Calculated properties

## AlH(CH3)2Cl* on Al/Rh-terminated RhAl(110)
optB88-vdW//rev-vdW-DF2 results
remark: the same calculation in rev-vdW-DF2 missed its lab check; a bond is so stretched that an adsorbate may be little more than its pieces; some starts fell apart, so it may be short-lived
formation energy (against Al(s), CH4(g), HCl(g) and H2(g)): -2.06 eV

## SiClN(C(CH3)(NCH3))(CH3) adsorbed on Si-terminated IrSi(011) (axes b < a < c)
optB88-vdW//rev-vdW-DF2 results
remark: the same calculation in rev-vdW-DF2 missed its lab check
formation energy (against CH4(g), NH3(g), SiH4(g), HCl(g) and H2(g)): -0.01 eV

## one added water molecule (whole or as two hydroxyls) in amorphous InGaZnO4 (cooled at 3 K/ps), mean over sites beside voids, Fermi level at the conduction band minimum, against water vapour
r2SCAN results
remark: a learned potential made the glass; not checked against measurements, and a related check on crystals missed; without dispersion
formation energy (charge 0, as two hydroxyls): -1.18 eV
formation energy (charge 0, as a whole molecule): -0.57 eV

## N on O's site in amorphous Ga-Zn oxide (Ga:Zn = 1:5), at an O site originally bonded to Zn at 1.85 Å, Zn at 1.94 Å, Zn at 2.02 Å, Zn at 2.44 Å, Fermi level at the conduction band minimum, against ½N2 and ½O2
DD-PBE0 results
remark: a learned potential made the glass; not checked against measurements, and a related check on crystals missed; one site in one model
formation energy (charge +1): 5.54 eV

## atomic H adsorbed on Al-terminated RuAl(100) precovered with 5.6 CH3 per nm², 1.07 nm² cell
r2SCAN+rVV10//rev-vdW-DF2 results
remark: the same calculation in rev-vdW-DF2 missed its lab check on clean surfaces
formation energy (against H2(g)): -0.38 eV
change in adsorption energy from the clean surface (positive if weaker): -0.28 eV

## CCCCC adsorbed on Mo(321)
rev-vdW-DF2 results
remark: this method missed its lab check
formation energy (against CH4(g) and H2(g)): 5.31 eV

## adsorbed CH on Si-terminated CoSi2(111) carrying 8.1 pre-adsorbed O per nm², 1.12 nm² cell
RPBE//rev-vdW-DF2 results
remark: the same calculation in rev-vdW-DF2 missed its lab check on clean surfaces; the surface itself rearranges; the layer rearranges into a lower form than its reference; an adsorbed state may be short-lived; the layer has a lower arrangement that the search missed; the search may have missed a lower arrangement of the layer; may include a further rebuilding of the surface
formation energy (against CH4(g) and H2(g)): 1.71 eV
change in adsorption energy from the clean surface (positive if weaker): -0.59 eV

## an O vacancy near the interface of HfO2/SiO2 on Si0.5Ge0.5(001) strained to Si, 2.2 Å into the amorphous SiO2 from interface 1, the upper (001) face of Si0.5Ge0.5 against SiO2, at a site bonded to 2 Si, Fermi level at the VBM of Si0.5Ge0.5, against O2 molecules
r2SCAN results
remark: one site in one model; not checked against measurements
formation energy (charge 0): 5.56 eV

## N on O's site in amorphous In-Ga-Zn oxide (In:Ga:Zn = 5:1:6), at an O site originally bonded to In at 2.14 Å, In at 2.20 Å, In at 2.21 Å, Fermi level at the conduction band minimum, against ½N2 and ½O2
HSE06 (relaxed in HSE06) results
remark: a learned potential made the glass; not checked against measurements, and a related check on crystals missed; one site in one model
formation energy (charge +1): 4.84 eV
formation energy (charge 0): 4.90 eV
formation energy (charge -1): 4.33 eV

## SiH3SiH2SiH2 adsorbed on RhSi(011) (MnP type, b < a < c setting) with Si termination
RPBE//rev-vdW-DF2 results
remark: the same calculation in rev-vdW-DF2 missed its lab check
formation energy (against SiH4(g) and H2(g)): -0.47 eV

## cyclo[CH(SiI)CHCHCHCH] ring on Si-terminated WSi2(112) (tetragonal phase)
optB88-vdW//rev-vdW-DF2 results
remark: the same calculation in rev-vdW-DF2 missed its lab check
formation energy (against HI(g), SiH4(g), CH4(g) and H2(g)): 3.16 eV

## substitutional F on the O site in amorphous In-Zn-O (In:Zn = 5:1), at an O site originally bonded to Zn at 2.07 Å, In at 2.16 Å, In at 2.19 Å, In at 2.33 Å, Fermi level at the conduction band minimum, against ½F2 and ½O2
r2SCAN results
remark: a learned potential made the glass; not checked against measurements; one site in one model; in a larger cell the conduction band may take its electrons; includes a lasting rearrangement of the glass
formation energy (charge -1): 0.81 eV